Compound & Functional & Remark & Result \\
\hline
Pm-3m NbRh3(100) on Pbca PdS2(001) & r²SCAN+rVV10 & this method failed a lab check: work of separation & work of separation 2.45 J/m² \\
P4/mmm CoPt(100) covered by I4$_1$md NbP(103) & r²SCAN+rVV10 & - & work of separation 3.27 J/m²; shortest distance across 2.14 Å; contact potential 0.46 eV \\